Simulation summary

Y3NpH8 (space group Pm-3m, cubic) by HSE (remark: not the ground state) => calculated energy band gap 0.00 eV
Cs2TlSb (space group P21/m) by r²SCAN => calculated energy band gap 0.61 eV
SnSi8C (space group Cm, monoclinic), (010) surface, d_slab = 5.6 Å by HISS (remark: doubtful: the run may have ended in a false, metastable or unconverged electronic or spin state) => calculated energy band gap 0.00 eV
IrNi6Cu2Ag3 (space group Immm, orthorhombic) by GGA-PBEsol => calculated energy band gap 0.00 eV
ordered Hf2.5Ti0.5Rh2 (space group P4/mmm, tetragonal) by HSE => calculated energy band gap 0.00 eV
Sb6S4Te5 (space group Cm, monoclinic), 2D form, layer number N = 1 by HSE06+D3(BJ) => calculated energy band gap 1.20 eV
ordered Ge0.25Si0.75 (space group Pmmn, orthorhombic) by OFR2 => calculated energy band gap 0.66 eV
Y3Rh2In (space group P4/mmm), (110) surface, 7.2 Å film by GGA-PBEsol => calculated energy band gap 0.00 eV
Zr6Ru2LiZn3 (space group I4mm) by r²SCAN+SOC => calculated energy band gap 0.00 eV
Ni2Pd2Cu (space group Cmcm, orthorhombic) by HSE (remark: doubtful: the cell isn't fully relaxed) => calculated energy band gap 0.00 eV
La3ZnN, (11-20) film, about 11 Å thick (on the ordered crystal's own axes) by HISS => calculated energy band gap 0.00 eV
Hf2VCN2 (space group P3m1, trigonal), (11-20) surface, d_slab = 9.4 Å by HSE => calculated energy band gap 0.00 eV
GeScGaTe4 (space group I-4, tetragonal) by B3PW91 => calculated energy band gap 1.12 eV
Ba2CaIn2Sb4 (space group C2/m) by HSE => calculated energy band gap 0.00 eV
LaY3Ru4Pb4Si4 (space group Cm, monoclinic) by GGA-PBEsol => calculated energy band gap 0.00 eV
Cr2CoB2 (space group P4/mbm), (101) surface, 9.1 Å film by HISS => calculated energy band gap 0.00 eV
Ti2NbCo3 (space group Imma, orthorhombic) by GGA-PBEsol => calculated energy band gap 0.00 eV
RhPd6Pt2 (space group Immm, orthorhombic) by vdW-DF-C09 => calculated energy band gap 0.00 eV
Mn2Ag2AlS6 (space group C2/m, monoclinic), (010) surface, d_slab = 10.1 Å by HSE (remark: doubtful) => calculated energy band gap 0.58 eV
Zn4SbPN6 (space group Cm, monoclinic) by B3LYP => calculated energy band gap 2.90 eV
CsKNa10As4 (space group C2/m, monoclinic) by r²SCAN => calculated energy band gap 0.23 eV
Zn2InMg (space group P-1, triclinic) by HSE => calculated energy band gap 0.00 eV
Mg4AgGa5 (space group P4/mmm, tetragonal) by HSE => calculated energy band gap 0.00 eV
Ti4InGa (space group C2/m) by LDA => calculated energy band gap 0.00 eV